DFT results

| Crystal | Symmetry | Method | Atomic volume [Å³/atom] |
|---|---|---|---|
| hexagonal Mo1 S2 Se2 V1 | #187 | HSE06+D3(BJ) | 17.6 |